{"formula": "Rb2Pa(IO3)6", "sg": "R-3, No. 148", "xc": "r2SCAN", "E above hull [meV per atom]": 29, "cohesive energy (E_coh) [eV per atom]": 3.42, "calculated density [g/cc]": 5.06, "DFT+SOC formation energy [eV per atom]": -0.937}
{"formula": "Sr-Pd-Zn compound Sr4Pd3Zn", "sg": "Pmm2, No. 25", "xc": "r2SCAN", "remark": "metallic, and in good metals electrons carry most of the heat", "bulk modulus divided by modulus of rigidity": 2.13, "vl [km s⁻¹]": 3.31, "transverse acoustic velocity [km s⁻¹]": 1.78, "mean acoustic wave velocity [km s⁻¹]": 1.99, "Debye temperature (ΘD) [K]": 194, "amorphous limit of the lattice thermal conductivity [W/m·K]": 0.41}
{"formula": "Co-Rh-Pt compound CoRh4Pt", "sg": "P4/mmm, No. 123", "xc": "r2SCAN", "DOS at the Fermi level (SOC included) [per eV per atom]": 1.37, "cohesive energy per atom with spin-orbit coupling (SOC) [eV per atom]": 5.12}
{"formula": "Sc2InPuO8 (scandium indium plutonium oxide)", "sg": "Cmmm, No. 65", "xc": "r2SCAN+U", "heat of formation [eV per atom]": -2.83}